Simulation summary

Compound, Symmetry, System, Functional, Work function [eV]
BaPt4B4, I4/m, "(001) surface, 3.5 Å film", r2SCAN+SOC, 3.63
Mg2ZnSi, -, "(010) film, about 8 Å thick (on the ordered crystal's own axes), with Ca for the outermost Mg", AM05, 2.47
ZrTa5Mo6, "Immm, #71", "(001) slab, thickness t = 20.4 Å", HSE06 hybrid DFT, 4.80
TiAgAl2, "I-4m2, #119", "(100) slab, thickness t = 7.8 Å", HSE12, 4.17
PdSn, "P6_3/mmc, #194", "(10-10) slab, thickness t = 3.5 Å", N12, 4.14
La3PdSn3Ge2, "P-62m, #189", "(10-10) slab, thickness t = 13.2 Å", DFT (PBEsol), 2.71
Ca5PdAu4, -, "slab model of the (110) surface, thickness ≈ 8 Å, Ag substituted for the outermost Au", DFT (PBEsol), 3.06
Ta6Nb, -, "slab model of the (100) surface, ~10 Å slab cut parallel to {210} of the cubic parent structure, with Hf occupying the outermost Ta sites", DFT (PBEsol), 3.75
Nb, -, "(111) film, about 11 Å thick, with W for the outermost Nb", DFT-LDA, 5.20
Hf2N, P-3m1, "(10-10) surface, 13.9 Å film", HSE06 hybrid DFT, 3.54
MgLaAgIn, "F-43m, #216", "(110) slab, thickness t = 12.9 Å", HSE06 hybrid DFT, 3.52
RuNi4Al5, "C2/m, #12", "(110) slab, thickness t = 7.7 Å", HSE06 hybrid DFT, 4.60
Zr2Sn, -, "slab model of the (100) surface, film thickness ~8 Å", WC, 3.79
NbP2, "C2/m, #12", "(110) slab, thickness t = 12.0 Å", DFT-LDA, 5.28
CuPd6AuSn4, "P-3m1, #164", "(10-10) slab, thickness t = 3.9 Å", rev-vdW-DF2, 4.49
Ca2AgN, "Cmcm, #63", "(001) slab, thickness t = 4.9 Å", DFT (PBEsol), 2.73